{"formula": "ordered Zr0.75Ti0.25", "sg": "Imm2", "xc": "DFT-r2SCAN", "σ_abs/V for a small spherical nanoparticle in water at λ = 400–700 nm [μm²/μm³]": 12, "σ_abs/V for a small spherical nanoparticle in water at λ = 700–1350 nm [μm²/μm³]": 3.6}
{"formula": "Zn2Mg6Ca", "sg": "P4/mmm", "xc": "DFT-r2SCAN", "σ_abs/V for a small spherical nanoparticle in water at λ = 400–700 nm [μm²/μm³]": 8.5, "σ_abs/V for a small spherical nanoparticle in water at λ = 700–1350 nm [μm²/μm³]": 2.4}
{"formula": "NiCrTi2", "sg": "P4/mmm", "xc": "DFT-r2SCAN", "σ_abs/V for a small spherical nanoparticle in water at λ = 400–700 nm [μm²/μm³]": 10, "σ_abs/V for a small spherical nanoparticle in water at λ = 700–1350 nm [μm²/μm³]": 5.2}
{"formula": "MnCu3", "sg": "I4/mmm", "xc": "DFT-r2SCAN", "σ_abs/V for a small spherical nanoparticle in water at λ = 400–700 nm [μm²/μm³]": 20, "σ_abs/V for a small spherical nanoparticle in water at λ = 700–1350 nm [μm²/μm³]": 6.0}
{"formula": "La2PdCu3Al4", "sg": "P-4m2", "xc": "DFT-r2SCAN", "σ_abs/V for a small spherical nanoparticle in water at λ = 400–700 nm [μm²/μm³]": 25, "σ_abs/V for a small spherical nanoparticle in water at λ = 700–1350 nm [μm²/μm³]": 5.4}
{"formula": "LaRh2GaAs", "sg": "P4/nmm", "xc": "DFT-r2SCAN", "σ_abs/V for a small spherical nanoparticle in water at λ = 400–700 nm [μm²/μm³]": 17, "σ_abs/V for a small spherical nanoparticle in water at λ = 700–1350 nm [μm²/μm³]": 7.4}
{"formula": "TaNbGaC", "sg": "P-3m1", "xc": "DFT-r2SCAN", "σ_abs/V for a small spherical nanoparticle in water at λ = 400–700 nm [μm²/μm³]": 11, "σ_abs/V for a small spherical nanoparticle in water at λ = 700–1350 nm [μm²/μm³]": 5.8}
{"formula": "Ti4C2SbSe", "sg": "P-6m2", "xc": "DFT-r2SCAN", "σ_abs/V for a small spherical nanoparticle in water at λ = 400–700 nm [μm²/μm³]": 18, "σ_abs/V for a small spherical nanoparticle in water at λ = 700–1350 nm [μm²/μm³]": 5.1}